Computed values

r²SCAN gives silica (SiO2) in P41212, No. 92 (α-cristobalite structure) a q_Bader(O), 2-fold Si-coordinated site of -1.64 e and a q_Bader(Si), 4-fold O-coordinated site of 3.27 e. r²SCAN on r²SCAN+rVV10 geometries predicts that a surface O atom (bonded to 3 Hf, and to Si of the adsorbate; 0.9 Å below the adsorbate-free surface's top heavy atom) beside intact adsorbed SiBr4 on hydroxylated (-111) face of monoclinic-phase HfO2 bearing 2.3 terminal and 2.3 bridging OH groups per square nanometer (areal coverage of 0.76 per square nanometer) (remark: partly dissociated, with a bond stretched by over 18%; at best metastable, as a reacted form is lower) has a ground-state q_Bader(O) of -1.49 e and a Bader charge on core-ionised O, counting the hole's positive charge of -0.90 e.